Simulation summary

With r²SCAN+rVV10, we obtain for α-PbO2-type TiO2 with 2 Al for Ti and 2 Cl for O in 8 formula units (lowest arrangement found, stress-free, space group P1) (remark: not checked against measurements; the α-PbO2-type cell is partly reconstructed; the α-PbO2-type cell's phonons weren't tested) a mean distance between aluminum and its coordinating neighbours of 1.832 Å, an ECoN(Al) of 4.2, a mean distance between titanium and its coordinating neighbours of 1.898 Å and an ECoN(Ti) of 4.5.